Simulation summary

Formula  Space group  Functional  Calculated bandgap [eV]
monoclinic HfNb5C3N3  Cm  SCAN  0.00